Simulation summary

[optB88-vdW//r2SCAN+rVV10] bare Ru(0001) surface, reaction Zr(NMe2)4 → C8H23N4Zr* + H* (by C-H scission; Zr(NMe2)4 = tetrakis(dimethylamido)zirconium), lateral cell area: 1.01 nm² (remark: not checked against measurements): reaction energy with the products still adsorbed, referenced to the separated reactants = -3.66 eV
[DFT-r2SCAN] a-GaZnO (Ga:Zn = 1:1), Ga atom (bonded to 5 O; 3.65 Å from the defect) at an O vacancy holding one H (charge -1; as H on metal; the missing O was bonded to 1 Ga and 3 Zn; nearest metals Ga at 1.5 Å, Zn at 1.7 Å, Zn at 1.8 Å, Zn at 2.0 Å and Ga at 3.3 Å) (remark: such values missed their lab check; a learned potential made the glass; metals trap two of the electrons, and in HSE06 such forms are almost never as stable as charge +1): quadrupole interaction constant C_Q of the ⁷¹Ga nucleus = -25.5 MHz, quadrupole asymmetry parameter η = 0.71
[r2SCAN on HSE06 geometries] h-boron nitride in P63/mmc, #194, C_B center, at the measured lattice, charge 0, spin 1/2, about C3v symmetry, nucleus: B with 3 N at 1.44 to 1.45 Å, 4.33 Å from the atom with the most spin, mean of 3 alike: e²qQ/h for ¹¹B = 3.71 MHz, local spin population from Voronoi analysis = 0.007 electrons
[transition-state theory on ωB97M-V//r2SCAN+rVV10] methylated amorphous SiO2 with 2.8 Si-CH3/nm² and 1.4 OH/nm² (model of SiOCH), butanal adsorbed, 1.45 nm² surface unit cell, gas-phase pressure of 10 Pa (remark: not checked against measurements; one patch of a glass that a learned potential made; the slab may have a lower form): lg θ_eq for molecular adsorption at 250 °C, with no reactions considered = -5.7
[r2SCAN+rVV10] single Ta atom on freestanding 1T-PtSe2 monolayer with one Se vacancy in the top Se layer, adsorbed from above, 47-atom sheet supercell: HOMO energy referenced to vacuum at the atom-bearing face = -5.34 eV, lowest unoccupied level relative to vacuum on the atom side = -4.30 eV
[RPBE//rev-vdW-DF2] MoCl5 in P-1 (remark: has imaginary modes; open d shells are described poorly without a U; only collinear orders in a small cell were searched): M_tot per f.u. = 1 Bohr magnetons, largest atomic magnetic moment = 0.84 Bohr magnetons
[ωB97M-V/SMD//B3LYP-D4] first transition state in the aqueous cleavage of the Si-C bond of SiF3-CH(SiH3)2 (a cluster model of SiC or SiCO) by HF, 3 further explicit waters, etchant at 1 mol/L, associative path; at this point: Si-F forms and H transfer: WBI of the Si–C bond to the leaving group = 0.81, intrinsic atomic orbital (IAO) charge on the Si center = 1.99 e, partial charge on the leaving carbon from intrinsic atomic orbital analysis = -1.32 e, forming-bond Si–F Wiberg index = 0.14
[DFT-r2SCAN] amorphous In-Zn oxide (In:Zn = 1:3), O atom (bonded to 2 In and 2 Zn; to 3 In and 2 Zn without the defect; 2.79 Å from the defect) at an O vacancy holding one H (charge -1; as H on metal; the missing O was bonded to 3 In and 1 Zn; nearest metals In at 1.7 Å, Zn at 2.0 Å, Zn at 2.2 Å, Zn at 2.7 Å and Zn at 3.0 Å) (remark: not checked against measurements; a learned potential made the glass; it may ionize in a larger cell; metals trap two of the electrons, and in HSE06 such forms are almost never as stable as charge +1; without the cell's charged background, about 0.2 eV higher per unit of positive charge; with the core hole its sign may differ): initial-state O 1s core-level shift (CLS) from the mean O binding energy in the defect-free film = 0.04 eV, initial-state oxygen 1s core-electron binding energy minus that of the same atom without the defect = 0.10 eV